Calculated properties

Formula & Symmetry & Functional & Remark & Result \\
\hline
AlFeLi$_{2}$O$_{4}$ & No. 20 & r²SCANh & - & maximum local magnetic moment 3.79 μ_B; saturation magnetic polarisation J$_{s}$ 0.00 T; energetic preference for ferromagnetism over the lowest-lying alternative ordering -5 meV per magnetic atom \\
Nb$_{2}$AgSe$_{4}$ & No. 64 & DFT (r2SCAN) & - & maximum local magnetic moment 0.33 μ_B; saturation magnetic polarisation J$_{s}$ 0.00 T; energetic preference for ferromagnetism over the lowest-lying alternative ordering -19 meV per magnetic atom \\
Pr4Ni25 & P6/mmm & DFT (r2SCAN) & 4f moments left out & maximum local magnetic moment 0.87 μ_B; saturation magnetic polarisation J$_{s}$ 0.32 T; abs((N_↑ − N_↓)/(N_↑ + N_↓)) at E$_{F}$ 65 %; energetic preference for ferromagnetism over the lowest-lying alternative ordering 14 meV per magnetic atom \\
Cr$_{8}$Se$_{13}$ & No. 12 & DFT (r2SCAN) & - & maximum local magnetic moment 3.04 μ_B; saturation magnetic polarisation J$_{s}$ 0.60 T; abs((N_↑ − N_↓)/(N_↑ + N_↓)) at E$_{F}$ 95 %; energetic preference for ferromagnetism over the lowest-lying alternative ordering 5 meV per magnetic atom \\
Nb$_{3}$KCl$_{8}$ & No. 156 & r²SCAN+rVV10 & - & maximum local magnetic moment 0.43 μ_B; saturation magnetic polarisation J$_{s}$ 0.00 T; energetic preference for ferromagnetism over the lowest-lying alternative ordering -11 meV per magnetic atom \\
Ru$_{7}$Ba$_{8}$O$_{24}$ & No. 156 & DFT (r2SCAN) & the magnetic order is undecided & maximum local magnetic moment 1.34 μ_B; saturation magnetic polarisation J$_{s}$ 0.00 T; energetic preference for ferromagnetism over the lowest-lying alternative ordering -40 meV per magnetic atom \\
V2W & P-3m1 & DFT (r2SCAN) & - & maximum local magnetic moment 0.18 μ_B; saturation magnetic polarisation J$_{s}$ 0.10 T; abs((N_↑ − N_↓)/(N_↑ + N_↓)) at E$_{F}$ 12 % \\
CrTlTeO$_{6}$ & No. 163 & DFT (r2SCAN) & - & maximum local magnetic moment 2.35 μ_B; saturation magnetic polarisation J$_{s}$ 0.00 T; energetic preference for ferromagnetism over the lowest-lying alternative ordering -12 meV per magnetic atom \\
CuGaAlO4 & P4122 & r²SCAN+U & - & maximum local magnetic moment 0.72 μ_B; saturation magnetic polarisation J$_{s}$ 0.00 T; energetic preference for ferromagnetism over the lowest-lying alternative ordering -13.9 meV per magnetic atom \\
TaCo$_{2}$AsO$_{6}$ & No. 147 & r²SCAN+U+rVV10 & the magnetic order is undecided & maximum local magnetic moment 2.59 μ_B; saturation magnetic polarisation J$_{s}$ 0.00 T; energetic preference for ferromagnetism over the lowest-lying alternative ordering -1.9 meV per magnetic atom \\
W$_{4}$Gd$_{2}$O$_{15}$ & No. 14 & r²SCAN+rVV10 & the magnetic order is undecided & maximum local magnetic moment 6.86 μ_B; saturation magnetic polarisation J$_{s}$ 0.00 T; energetic preference for ferromagnetism over the lowest-lying alternative ordering 0.0 meV per magnetic atom \\
Co3InN & Pm-3m & DFT (r2SCAN) & - & maximum local magnetic moment 1.09 μ_B; saturation magnetic polarisation J$_{s}$ 0.69 T; abs((N_↑ − N_↓)/(N_↑ + N_↓)) at E$_{F}$ 48 %; energetic preference for ferromagnetism over the lowest-lying alternative ordering 81 meV per magnetic atom \\
PtNb$_{2}$S$_{6}$ & No. 164 & DFT (r2SCAN) & the magnetic order is undecided & maximum local magnetic moment 0.43 μ_B; saturation magnetic polarisation J$_{s}$ 0.10 T; abs((N_↑ − N_↓)/(N_↑ + N_↓)) at E$_{F}$ 79 %; energetic preference for ferromagnetism over the lowest-lying alternative ordering 0.0 meV per magnetic atom \\
MnZnAs$_{2}$O$_{7}$ & No. 14 & r²SCAN+U & - & maximum local magnetic moment 4.21 μ_B; saturation magnetic polarisation J$_{s}$ 0.00 T; energetic preference for ferromagnetism over the lowest-lying alternative ordering -2 meV per magnetic atom \\
IrNiP$_{6}$ & No. 59 & DFT (r2SCAN) & the magnetic order is undecided & maximum local magnetic moment 0.25 μ_B; saturation magnetic polarisation J$_{s}$ 0.00 T; abs((N_↑ − N_↓)/(N_↑ + N_↓)) at E$_{F}$ 0.00 %; energetic preference for ferromagnetism over the lowest-lying alternative ordering -1 meV per magnetic atom \\
BiSnMn$_{3}$ & No. 62 & r²SCAN+rVV10 & - & maximum local magnetic moment 3.90 μ_B; saturation magnetic polarisation J$_{s}$ 0.00 T; abs((N_↑ − N_↓)/(N_↑ + N_↓)) at E$_{F}$ 0.00 %; energetic preference for ferromagnetism over the lowest-lying alternative ordering -34 meV per magnetic atom \\